Calculated properties

With hybrid DFT (HSE06), we obtain for Zr$_2$CAs (P6$_3$/mmc) an energy of formation of -1.16 eV per atom.
Calculations on AgC$_2$S$_2$O$_6$F$_6$ (silver(II) triflate) (P-1) with r2SCAN+D3(BJ) yield an energy of formation of -1.38 eV per atom.
Calculations on Ti4RhPd (P4/mmm) with AM05 yield an energy of formation of -0.53 eV per atom.
With rev-vdW-DF2, we obtain for Sb$_2$S$_2$Te (C2/m) an energy of formation of -0.21 eV per atom.
Calculations on ScIn$_2$AlN$_4$ (Pmm2) with RPA@r2SCAN yield an energy of formation of -0.71 eV per atom.
With DFT (PBEsol), we obtain for VWRuC (P-6m2) an energy of formation of -0.24 eV per atom.
Calculations on Hf$_3$TiN$_4$ (Pmm2) with PET-OMAD-S (machine-learned potential) yield an energy of formation of -1.88 eV per atom.
With MACE-MPA-0 (machine-learned potential), we obtain for Pb$_2$Mn$_2$S$_3$Te (Pm) (remark: doubtful: it relaxed to a cell whose proportions differ from the given one's by over 8%) an energy of formation of -0.43 eV per atom.
With DFT (LDA), we obtain for Hf3PtSe8 (P-3m1) (remark: doubtful: it includes the strain energy of another functional's geometry) an energy of formation of -1.08 eV per atom.
Calculations on V2SSeTe2 (R3m) with hybrid DFT (HSE06) (remark: doubtful: it includes the strain energy of another functional's geometry) yield an energy of formation of -0.68 eV per atom.
Calculations on Cs2SiClBr5 (I4mm) with PET-OMAD-S+D3(BJ) (machine-learned potential) yield an energy of formation of -1.58 eV per atom.
With rVV10, we obtain for PtSeBr2 (P21/m) an energy of formation of -0.46 eV per atom.
Calculations on VAl (Cmmm) with vdW-DF-cx yield an energy of formation of -0.21 eV per atom.
Calculations on RhIn$_2$ (P4/mmm) with DFT (PBEsol) yield an energy of formation of -0.33 eV per atom.
With DFT (PBEsol), we obtain for CoCuAg$_8$ (Cmmm) (remark: not the ground state) an energy of formation of 0.15 eV per atom.
With MACE-MPA-0 (machine-learned potential), we obtain for Nb$_4$Mo$_3$Pt (Pmmm) an energy of formation of -0.22 eV per atom.
Calculations on AgCr2BiF8 (I422) with hybrid DFT (HSE06) yield an energy of formation of -2.42 eV per atom.
Calculations on Cu$_2$CrS$_4$ (P-42m) with DFT (LDA) yield an energy of formation of -0.53 eV per atom.
Calculations on Nb$_3$TiCN$_3$ (P4mm) with hybrid DFT (HSE06) (remark: doubtful: it includes the strain energy of another functional's geometry) yield an energy of formation of -1.13 eV per atom.
With optB86b-vdW, we obtain for Na$_2$CdZrO$_4$ (I-4) (remark: doubtful: it includes the strain energy of another functional's geometry) an energy of formation of -2.22 eV per atom.
Calculations on WMoPt2 (Pmm2) with OFR2 yield an energy of formation of -0.30 eV per atom.
With PBEsol+D3(BJ), we obtain for Mg$_2$CdZnO$_4$ (P-4m2) (remark: doubtful: it includes the strain energy of another functional's geometry) an energy of formation of -1.94 eV per atom.
Calculations on ScZrIn (P6$_3$/mmc) with rev-vdW-DF2 (remark: doubtful: it includes the strain energy of another functional's geometry) yield an energy of formation of -0.32 eV per atom.
With DFT (PBEsol), we obtain for PdInSn (Cmmm) an energy of formation of -0.38 eV per atom.
With OFR2, we obtain for Ta2NbN3 (Amm2) (remark: doubtful: it includes the strain energy of another functional's geometry) an energy of formation of -1.40 eV per atom.
Calculations on BaSrNi$_4$ (Immm) with MACE-MPA-0 (machine-learned potential) yield an energy of formation of 0.06 eV per atom.
With RPA@r2SCAN, we obtain for KGeP (R3m) an energy of formation of -0.36 eV per atom.
Calculations on Mn$_2$GaB$_6$ (R-3m) with PET-OMat-S (machine-learned potential) yield an energy of formation of 0.03 eV per atom.
Calculations on BaNi$_2$Ge$_2$O$_7$ (I4/mmm) with DFT (PBEsol) (remark: not the ground state) yield an energy of formation of -1.51 eV per atom.
With N12, we obtain for ZrPd$_2$ (I4/mmm) an energy of formation of -0.74 eV per atom.
With hybrid DFT (HSE06), we obtain for YAg$_4$Zn$_2$ (I4/mmm) an energy of formation of -0.19 eV per atom.
With DFT (PBEsol), we obtain for ScPd$_2$AgGa$_2$ (P-3m1) an energy of formation of -0.64 eV per atom.